Calculated properties

1. PtCoO₂(0001) [R3̄m] contact to CaS(100) [Fm3̄m]: r²SCAN+rVV10 with HSE06 band edges (remark: this method failed a lab check: a barrier's change between two metals on one substrate) Ec − EF at the interface 0.787 eV, EF − Ev at the interface 2.61 eV